Calculated properties

A N-on-O substitution adjacent to Li at an interstitial site (N(O)–Li(i)) in alpha-quartz silica (N↑ − N↓ equivalent to 1 μB at q = -1 and 0 μB at q = -2, higher-lying local minimum at q = -1) was studied in DFT-r2SCAN (remark: one charge is never the lowest (negative U); the pair isn't bound at some charges; such values missed their lab check), where its lattice relaxation energy in charge state -1, starting from the relaxed structure of charge state -2 equals 2.18 eV.